Calculated properties

porous organosilicate glass (SiCOH) with two methyl groups to three Si (modelled as Si27C18O45H54), reaction Si-O + CH3OH → Si-OCH3 + H-O of one molecule with one Si-O bond, at one 1.64 Å bond picked for a low transition state, with the attacked Si bonded to 3 O and 1 C, and the leaving O to 2 Si at an angle of 128° to the bond | PBE0-D3(BJ) on r2SCAN+rVV10 geometries (remark: the glass is a bond-switching model) | computed electronic gap of the cell at k = 0 before the gas molecule enters: 7.82 eV | computed HOMO–LUMO gap of the reactant-complex cell at Γ: 6.89 eV | computed gamma-point energy gap of the simulation cell at the TS geometry: 7.57 eV | computed Γ-point band gap of the product supercell: 7.78 eV
Si-rich a-SiN:H with 13 at.% H (Si52N56H16 model), reaction Si-H + HCl → Si-Cl + H2 of one molecule with one Si-H bond, for a 1.48 Å Si–H bond picked as representative, Si environment 1 H + 2 N + 1 Si, leaving H attached to 1 Si | PBE0-D3(BJ) on r2SCAN+rVV10 geometries (remark: the glass is a bond-switching model; the highest of 2 saddles; a higher saddle may lie on the way) | computed gamma-point energy gap of the simulation cell at the TS geometry: 3.69 eV
GeS2 (amorphous), reaction Ge-S + H2 → Ge-H + H-S of one molecule with one Ge-S bond, one scissile bond of 2.25 Å selected for a low-lying transition state, with 4 S around the target Ge and 2 Ge around the leaving S, whose other bond is at 104° to it | r2SCAN+rVV10 (remark: a learned potential made the glass; the highest of 2 saddles; a higher saddle may lie on the way) | computed gamma-point energy gap of the simulation cell at the TS geometry: 1.38 eV
amorphous Hf2Si2O5N2, reaction Si-O + NH3 → Si-NH2 + H-O of one molecule with one Si-O bond, at one 1.65 Å bond picked as typical, with the attacked Si bonded to 2 O and 2 N, and the leaving O to 1 Si and 2 Hf at angles of 85° and 133° to the bond | PBE0-D3(BJ) on r2SCAN+rVV10 geometries (remark: a learned potential made the glass; the highest of 2 saddles; a higher saddle may lie on the way) | computed gamma-point energy gap of the simulation cell at the TS geometry: 5.41 eV
amorphous H12Si108 (a-Si:H, 10 at.% H), reaction Si-H + HCl → Si-Cl + H2 of one molecule with one Si-H bond, at a single 1.49 Å bond chosen to give a low transition state, with the attacked Si bonded to H at 1.49, Si at 2.34, Si at 2.36 and Si at 2.37 Å and the departing H bonded to 1 Si | PBE0-D3(BJ) on r2SCAN+rVV10 geometries (remark: a learned potential made the glass) | computed electronic gap of the cell at k = 0 before the gas molecule enters: 2.33 eV | computed HOMO–LUMO gap of the reactant-complex cell at Γ: 2.33 eV | computed Γ-point band gap of the product supercell: 2.31 eV
Zr2Al2O7 (amorphous), reaction Al-O + HCl → Al-Cl + H-O of one molecule with one Al-O bond, at a representative 1.81 Å Al–O bond, with the attacked Al coordinated by 5 O, and the leaving O by 1 Al and 2 Zr at 101° and 125° to that bond | PBE0-D3(BJ) on r2SCAN+rVV10 geometries (remark: a learned potential made the glass; the molecule falls apart with no barrier; the attacked bond doesn't fully break) | computed Γ-point band gap of the product supercell: 5.55 eV
GeSe2 (amorphous), reaction Ge-Se + NH3 → Ge-NH2 + H-Se of one molecule with one Ge-Se bond, at one 2.4 Å bond picked for a low product, with the attacked Ge bonded to 4 Se, and the leaving Se to 1 Se and 1 Ge at an angle of 108° to the bond | PBE0-D3(BJ) on r2SCAN+rVV10 geometries (remark: a learned potential made the glass) | computed electronic gap of the cell at k = 0 before the gas molecule enters: 2.25 eV | computed HOMO–LUMO gap of the reactant-complex cell at Γ: 2.24 eV | computed Γ-point band gap of the product supercell: 2.25 eV
Ga2O3 (amorphous), reaction Ga-O + H2 → Ga-H + H-O of one molecule with one Ga-O bond, one scissile bond of 1.79 Å selected for a low-lying transition state, with 4 O around the target Ga and 2 Ga around the leaving O, whose other bond is at 103° to it | PBE0-D3(BJ) on r2SCAN+rVV10 geometries (remark: a learned potential made the glass; reducing the cations instead may be far more favourable) | computed gamma-point energy gap of the simulation cell at the TS geometry: 4.66 eV | computed Γ-point band gap of the product supercell: 4.34 eV
SiO2 (amorphous, ordinary density, from bond switching), reaction Si-O + HCl → Si-Cl + H-O of one molecule with one Si-O bond, one scissile bond of 1.62 Å selected for a low-lying transition state, with 4 O around the target Si and 2 Si around the leaving O, whose other bond is at 122° to it | r2SCAN+rVV10 (remark: the glass is a bond-switching model) | computed electronic gap of the cell at k = 0 before the gas molecule enters: 6.28 eV | computed HOMO–LUMO gap of the reactant-complex cell at Γ: 5.93 eV
amorphous La2O3, reaction La-O + CH3OH → La-OCH3 + H-O of one molecule with one La-O bond, at one 2.37 Å bond picked for a low transition state, with the attacked La bonded to 5 O, and the leaving O to 4 La at angles of 103°, 112° and 139° to the bond | PBE0-D3(BJ) on r2SCAN+rVV10 geometries (remark: a learned potential made the glass) | computed electronic gap of the cell at k = 0 before the gas molecule enters: 5.41 eV
Al2SiO5 (amorphous), reaction Si-O + HCl → Si-Cl + H-O of one molecule with one Si-O bond, one bond chosen as representative, 1.63 Å long, coordination 4 O at the attacked Si and 2 Si at the leaving O, angle at that O 137° | PBE0-D3(BJ) on r2SCAN+rVV10 geometries (remark: a learned potential made the glass) | computed electronic gap of the cell at k = 0 before the gas molecule enters: 6.62 eV | computed HOMO–LUMO gap of the reactant-complex cell at Γ: 6.57 eV | computed gamma-point energy gap of the simulation cell at the TS geometry: 6.53 eV | computed Γ-point band gap of the product supercell: 6.63 eV
Si4O5N2 (amorphous), reaction Si-O + HBr → Si-Br + H-O of one molecule with one Si-O bond, a single typical 1.64 Å bond between the attacked Si (bound to 3 O, 1 N) and the leaving O (bound to 2 Si, bond angle 117°) | r2SCAN+rVV10 (remark: a learned potential made the glass) | computed electronic gap of the cell at k = 0 before the gas molecule enters: 3.99 eV | computed HOMO–LUMO gap of the reactant-complex cell at Γ: 3.97 eV | computed gamma-point energy gap of the simulation cell at the TS geometry: 3.94 eV | computed Γ-point band gap of the product supercell: 4.06 eV
Ta3N5 (amorphous), reaction Ta-N + HBr → Ta-Br + H-N of one molecule with one Ta-N bond, one scissile bond of 1.9 Å selected for a low-lying transition state, with 6 N around the target Ta and 2 Ta around the leaving N, whose other bond is at 145° to it | PBE0-D3(BJ) on r2SCAN+rVV10 geometries (remark: a learned potential made the glass) | computed electronic gap of the cell at k = 0 before the gas molecule enters: 3.08 eV
amorphous La2Hf2O7, reaction Hf-O + NH3 → Hf-NH2 + H-O of one molecule with one Hf-O bond, at one 2.03 Å bond picked for a low transition state, with the attacked Hf bonded to 6 O, and the leaving O to 1 Hf and 3 La at angles of 87°, 95° and 96° to the bond | PBE0-D3(BJ) on r2SCAN+rVV10 geometries (remark: a learned potential made the glass) | computed electronic gap of the cell at k = 0 before the gas molecule enters: 6.05 eV
CaMgSi2O6 (amorphous), reaction Si-O + HF → Si-F + H-O of one molecule with one Si-O bond, one bond chosen as representative, 1.65 Å long, coordination 4 O at the attacked Si and 2 Si at the leaving O, angle at that O 121° | PBE0-D3(BJ) on r2SCAN+rVV10 geometries (remark: a learned potential made the glass) | computed electronic gap of the cell at k = 0 before the gas molecule enters: 6.39 eV | computed HOMO–LUMO gap of the reactant-complex cell at Γ: 6.46 eV | computed gamma-point energy gap of the simulation cell at the TS geometry: 6.40 eV | computed Γ-point band gap of the product supercell: 6.37 eV
Si28B24N54C8H10 model of amorphous SiBCN with 8 at.% hydrogen, reaction B-C + CH3OH → B-OCH3 + H-C of one molecule with one B-C bond, at one 1.42 Å bond picked for a low product, with the attacked B bonded to 1 N and 1 C, and the leaving C to 1 B and 2 Si at angles of 117° and 125° to the bond | PBE0-D3(BJ) on r2SCAN+rVV10 geometries (remark: the glass is a bond-switching model; this glass's gap and easiest reactions may be those of defects; the molecule splits at another bond first; the attacked bond doesn't fully break) | computed Γ-point band gap of the product supercell: 3.91 eV